First-principles data

Pt [Fm-3m], -0.5% biaxial strain in the (110) plane; PET-OMAD-S (machine-learned potential); strain-induced change in total energy: 0.450 meV atom⁻¹; average in-plane stress (tensile positive): -0.944 GPa
ordered In0.25Ga0.75P0.75As0.25 [Amm2], ε_[001] = +1%, uniaxial; PBEsol; strain-induced change in total energy: 0.554 meV atom⁻¹; tension-positive uniaxial stress: 0.815 GPa
titanite-type CaGe2O5 [C2/c], ε_[010] = -3%, uniaxial; PET-OMat-S (machine-learned potential); strain-induced change in total energy: 7.846 meV atom⁻¹; tension-positive uniaxial stress: -7.051 GPa
CaZrGeO5 [C2/c], under biaxial strain of +1.6% in the (001) plane, other dimensions fixed; PBEsol; strain-induced change in total energy: 5.336 meV atom⁻¹; average in-plane stress (tensile positive): 3.872 GPa
Y2GeO5 (yttrium oxyorthogermanate) [Cmc21], (001) plane strained biaxially by -1%; r2SCAN; strain-induced change in total energy: 2.104 meV atom⁻¹; average in-plane stress (tensile positive): -2.561 GPa
ScAlN2 [R3m], +3% biaxial strain in the (0001) plane; r2SCAN; strain-induced change in total energy: 22.15 meV atom⁻¹; average in-plane stress (tensile positive): 9.227 GPa
bromellite (beryllia), (10-10) plane strained biaxially by +1%; r2SCAN; strain-induced change in total energy: 2.184 meV atom⁻¹; average in-plane stress (tensile positive): 5.037 GPa
GeSb4Se7 [P-3m1], sheared by +1.5% between the [1-100] and [0001] axes; LDA; strain-induced change in total energy: 0.722 meV atom⁻¹; tangential stress: 0.640 GPa
alpha-NbPd3, sheared by +3.6% between the [110] and [001] axes; PET-MAD-S 1.6 (machine-learned potential); strain-induced change in total energy: 6.341 meV atom⁻¹; tangential stress: 3.691 GPa
GaAlAsSb [R3m], -1% biaxial strain in the (0001) plane; LAK; strain-induced change in total energy: 2.080 meV atom⁻¹; average in-plane stress (tensile positive): -1.292 GPa
K2Li2SeTe [P4mm], -1.2% uniaxial strain along [110]; r2SCAN; strain-induced change in total energy: 0.522 meV atom⁻¹; tension-positive uniaxial stress: -0.520 GPa
ordered BaSn0.5Ge0.5 [Amm2], (001) plane strained biaxially by +1.5%; MACE-MPA-0 (machine-learned potential); strain-induced change in total energy: 3.404 meV atom⁻¹; average in-plane stress (tensile positive): 0.977 GPa
BeZnTe2 [R3m], (0001) plane strained biaxially by +1.5%; PBEsol; strain-induced change in total energy: 3.814 meV atom⁻¹; average in-plane stress (tensile positive): 1.656 GPa
B20 manganese silicide, under biaxial strain of +2.25% in the (001) plane, other dimensions fixed; PET-OMat-S (machine-learned potential); strain-induced change in total energy: 13.36 meV atom⁻¹; average in-plane stress (tensile positive): 7.826 GPa
zinc-blende CdS [F-43m], +2.4% uniaxial strain along [111], other dimensions held; PBEsol; strain-induced change in total energy: 4.236 meV atom⁻¹; tension-positive uniaxial stress: 2.275 GPa
ordered Mg0.4Cd0.6S [Imm2], under biaxial strain of +2% in the (100) plane, other dimensions fixed; r2SCAN+D3(BJ)-ATM; strain-induced change in total energy: 8.043 meV atom⁻¹; average in-plane stress (tensile positive): 2.588 GPa
wurtzite indium(III) antimonide [P63mc], sheared by +1.5% between the [0001] and [1-100] axes; r2SCAN; strain-induced change in total energy: 0.411 meV atom⁻¹; tangential stress: 0.253 GPa
ordered Cd0.2Zn0.8Se0.8Te0.2 [R3m], (11-20) plane strained biaxially by -1.6%; Stillinger-Weber (force field); strain-induced change in total energy: 4.617 meV atom⁻¹; average in-plane stress (tensile positive): -1.891 GPa
stannite-type Cu2ZnGeTe4, ε_[100] = -1.5%, uniaxial; r2SCAN; strain-induced change in total energy: 0.881 meV atom⁻¹; tension-positive uniaxial stress: -0.684 GPa
Ge3Si11 [R3m], ε_[1-100] = +0.8%, uniaxial; PBEsol; strain-induced change in total energy: 0.623 meV atom⁻¹; tension-positive uniaxial stress: 1.215 GPa
PbO (lead monoxide) [Pnma], under biaxial strain of -3% in the (100) plane, other dimensions fixed; rVV10; strain-induced change in total energy: 9.874 meV atom⁻¹; average in-plane stress (tensile positive): -3.020 GPa
ZnIn2Se4 (zinc indium selenide) [P-42m], (001) plane strained biaxially by -1%; LDA; strain-induced change in total energy: 0.868 meV atom⁻¹; average in-plane stress (tensile positive): -0.559 GPa
BaLaNO [R3m], (10-10) plane strained biaxially by +0.5%; PBEsol (remark: doubtful: a reported test of magnetic order or of stability may not show what is said of it); strain-induced change in total energy: -0.262 meV atom⁻¹
InAl2NAs2 [I-4m2], +1% biaxial strain in the (001) plane; PBEsol; strain-induced change in total energy: 1.463 meV atom⁻¹; average in-plane stress (tensile positive): 1.267 GPa
C54 RuAl2, (100) plane strained biaxially by -1%; rev-vdW-DF2; strain-induced change in total energy: 3.367 meV atom⁻¹; average in-plane stress (tensile positive): -3.938 GPa
SnSi2 [P3m1], (0001) plane strained biaxially by +2.4%; PBEsol; strain-induced change in total energy: 11.94 meV atom⁻¹; average in-plane stress (tensile positive): 3.275 GPa
InAl2P3 [P3m1], (0001) plane strained biaxially by -0.5%; GFN1-xTB (tight binding); strain-induced change in total energy: 0.501 meV atom⁻¹; average in-plane stress (tensile positive): -0.694 GPa
ordered Mg0.5Zn0.5O [P-4m2], under biaxial strain of -4.5% in the (001) plane, other dimensions fixed; LDA; strain-induced change in total energy: 48.81 meV atom⁻¹; average in-plane stress (tensile positive): -16.64 GPa
BaMn2Sn2 [I4/mmm], +2.25% shear strain between [100] and [001]; PBEsol (remark: doubtful: a reported test of magnetic order or of stability may not show what is said of it); strain-induced change in total energy: -1.304 meV atom⁻¹; tangential stress: -0.271 GPa
27R-carborundum [R3m], +2% strain along [0001], no Poisson relaxation; r2SCAN; strain-induced change in total energy: 7.187 meV atom⁻¹; tension-positive uniaxial stress: 10.96 GPa
Si2N2O [Cmc21], -1.5% uniaxial strain along [001]; PBEsol; strain-induced change in total energy: 2.635 meV atom⁻¹; tension-positive uniaxial stress: -4.454 GPa
ordered Cd0.75Hg0.25S0.5Se0.5 [R3m], sheared by +2.25% between the [0001] and [11-20] axes; PBEsol; strain-induced change in total energy: 0.569 meV atom⁻¹; tangential stress: 0.306 GPa